DFT results

* trigonal ordered Ga₀.₅In₀.₅AlO₃ [P3̄m1]: PBEsol hole effective mass (harmonic mean over directions) 1.454 m_0, Voigt–Reuss–Hill shear modulus 94.31 GPa, E_Hill 245.1 GPa, elastic tensor component C11 318.1 GPa, elastic tensor component C12 174.8 GPa
* orthorhombic Fr₂CuAgTiTe₄ [C222]: r2SCAN+D3(BJ) (remark: doubtful) hole effective mass (harmonic mean over directions) 0.983 m_0
* monoclinic ordered SnSe₁.₂₅S₀.₇₅ [Cm]: PBEsol+D3(BJ) (remark: doubtful) hole effective mass (harmonic mean over directions) 0.675 m_0
* Ba4TeO3 [Pm-3m]: HSE06 hole effective mass (harmonic mean over directions) 0.449 m_0
* rhombohedral ZnSc₄As₄S [R3m]: r2SCAN hole effective mass (harmonic mean over directions) 2.151 m_0
* cubic K₂SnWO₆ [Fm3̄m]: r2SCAN (remark: doubtful) hole effective mass (harmonic mean over directions) 1.424 m_0
* rhombohedral ordered Ba₀.₅Sr₀.₅Te [R3m]: r2SCAN hole effective mass (harmonic mean over directions) 0.409 m_0
* trigonal CsZnBiF₆ [P312]: HISS (remark: doubtful) hole effective mass (harmonic mean over directions) 5.042 m_0
* tetragonal ordered Mg₀.₅Hg₀.₅GeAs₂ [I4̄]: r2SCAN hole effective mass (harmonic mean over directions) 0.080 m_0, highest zone-center phonon frequency of the computed cell 296.4 cm⁻¹
* LiRbNa2S2 [P4mm]: AM05 hole effective mass (harmonic mean over directions) 0.924 m_0
* orthorhombic CdBeSSe [Pmn2₁]: HLE16 hole effective mass (harmonic mean over directions) 0.661 m_0
* trigonal Ba₂MgS₃ [P3̄m1]: LDA hole effective mass (harmonic mean over directions) 0.501 m_0
* trigonal ordered Cs₀.₅K₀.₅LiTe [P3̄m1]: PBEsol+D3(BJ) hole effective mass (harmonic mean over directions) 0.559 m_0
* tetragonal KTaAs₂ [I4̄2d]: PBEsol hole effective mass (harmonic mean over directions) 0.532 m_0
* CsAlSe3 [Cc]: AM05 hole effective mass (harmonic mean over directions) 1.531 m_0
* triclinic Mg₂BiAsP₂ [P1]: r2SCAN (remark: doubtful) hole effective mass (harmonic mean over directions) 0.436 m_0
* rhombohedral ordered LiTa₀.₅Nb₀.₅Se₃ [R3]: SCAN+rVV10 (remark: doubtful: the cell isn't fully relaxed) hole effective mass (harmonic mean over directions) 0.658 m_0, enthalpy of mixing ΔH_mix from the R3c end members LiTaSe₃ and LiNbSe₃ -0.631 meV atom⁻¹
* trigonal MgCd₂STe₂ [P3m1]: PBEsol hole effective mass (harmonic mean over directions) 0.218 m_0, Voigt–Reuss–Hill shear modulus 14.57 GPa, E_Hill 39.32 GPa, elastic tensor component C11 67.56 GPa, elastic tensor component C12 33.33 GPa
* trigonal ordered CdPbS₀.₅Te₁.₅ [P3m1]: LDA (remark: doubtful) hole effective mass (harmonic mean over directions) 0.466 m_0
* tetragonal lithium thiogallate (LiGaS₂) [I4̄2d]: rev-vdW-DF2 hole effective mass (harmonic mean over directions) 0.585 m_0, Voigt–Reuss–Hill shear modulus 21.50 GPa, E_Hill 55.64 GPa, elastic tensor component C11 62.64 GPa, elastic tensor component C12 29.57 GPa
* Be2Hg2STe3 [Pmm2]: EV93 hole effective mass (harmonic mean over directions) 0.212 m_0
* monoclinic Mg₂TaN₃ [C2/m]: TASK hole effective mass (harmonic mean over directions) 0.544 m_0
* tetragonal Sr₂PdH₄ [I4/mmm]: r2SCAN hole effective mass (harmonic mean over directions) 0.924 m_0
* trigonal RaPbSeO₆ [P312]: LDA (remark: doubtful) hole effective mass (harmonic mean over directions) 5.766 m_0